DFT results

Compound & Space group & System & Theory & Result & experiment \\
\hline
In$_3$Al$_5$Sb$_8$ & Pm & neutral V$_{\mathrm{In}}$ (site 3 of 3), 32-atom cell, μ$_i$ = μ$_i$(pure element) & PET-OMat-S (machine-learned potential) & defect formation enthalpy ΔH$_f$ 2.0 eV & - \\
beta-Si$_3$N$_4$ (0001) surface & - & 4.4 Å thick layer & PBE0@PBE & calculated direct band gap 3.591 eV & bulk Si3N4 (γ, spinel, Fd-3m): band gap 5.05 eV (direct) \\
Sc2AlN3 & Immm & (001) surface, 9.2 Å film & PBE & electron affinity 2.4 eV & - \\
A15 V$_3$Si & - & Mo$_{\mathrm{V}}$, 1-in-24 replacement & r²SCAN & cell parameter a 4.691 angstrom; average distance from the impurity site to the 14 nearest atoms 2.746 angstrom; volume change per atom 0.552 % & - \\